Computed values

With r²SCAN, we obtain for In2GaN3 (P-3m1) (+1.5% uniaxial strain along [0001]) a calculated energy gap of 0.81 eV.
Calculations on tetragonal ordered Mg0.2Zn0.8Se0.4Te0.6 (#119) with HSE06 yield a calculated minimum vertical band gap of 2.087 eV.
With LAK, we obtain for hexagonal Sc3NiGa3Ge2 (#189) (remark: doubtful: the cell isn't fully relaxed) a volume per atom of 17.3 A^3/atom.
Calculations on trigonal Ti3TeO5 (#157) with DD-PBE0 yield a calculated minimum vertical band gap of 2.738 eV.
Calculations on rhombohedral Pt3SO5 (#146) with TASK yield a hole eff. mass (directional harmonic avg.) of 1.725 m_e.
Calculations on W3NbSi8 (P4/mmm) with GGA-PBEsol yield a calculated energy gap of 0.00 eV.
With LDA, we obtain for trigonal Hf2CrN (#164) a DOS within ~0.4 eV of EF of 0.742 states/eV per atom and a highest spin magnetic moment among all atomic sites of 1.753 μB.
Calculations on rhombohedral VFe4AlSi2 (#166) with HSE06 yield a calculated minimum vertical band gap of 1.701 eV.
Calculations on orthorhombic Na3AgO2 (#72) with r²SCAN (remark: without LO-TO splitting) yield a highest optical phonon frequency at Γ of 484 cm^-1.
Calculations on tetragonal La2Pd2PBiO2 (#99) (at 5 GPa) with r²SCAN (remark: without LO-TO splitting) yield a highest optical phonon frequency at Γ of 396 cm^-1.
With HSE06+BSE, we obtain for trigonal CsAgSnCl6 (#149) a binding energy of the lowest zero-momentum exciton of 1.552 eV.
Calculations on Ta3Nb4 (I4/mmm) (+1.5% biaxial strain in the (110) plane) with optB86b-vdW yield a DOS within ~0.2 eV of EF of 1.526 states/eV per atom.
With r²SCAN, we obtain for cubic YCrF6 (#225) (on the lattice of YTiF6) (remark: without LO-TO splitting) a highest optical phonon frequency at Γ of 601 cm^-1.
Calculations on Mg2Zn2SnGeO8 (C2/m) with AM05 yield a calculated minimum vertical band gap of 2.328 eV.
With r²SCAN, we obtain for monoclinic KBiO2 (#15) a static k value of 12.4.
With LDA, we obtain for orthorhombic Pb3ZnSeTe3 (#38) a formation energy per atom of -0.32 eV atom⁻¹.